First-principles data

Compound, Space group, Case, Functional, Remark, Result
ordered In0.5Ga0.5Sb, #123, +2% uniaxial strain along [110], PET-OMat-S (machine-learned potential), -, "strain energy per atom 3.147 meV atom⁻¹; σ (uniaxial, tension positive) 1.815 GPa"
BeCdPb2As4, #82, -2.4% uniaxial strain along [110], PET-OMAD-S (machine-learned potential), -, "strain energy per atom 2.739 meV atom⁻¹; σ (uniaxial, tension positive) -1.323 GPa"
CoNi3Si8, Cmmm, "+2.25% biaxial strain in the (010) plane, other dimensions held", DFT (r2SCAN), doubtful, strain energy per atom 14.08 meV atom⁻¹
Ba2BiTaO6, #12, "+3% biaxial strain in the (010) plane, other dimensions held", MACE-MPA-0 (machine-learned potential), -, strain energy per atom 25.60 meV atom⁻¹; half-trace of the in-plane stress tensor (compression negative) 7.730 GPa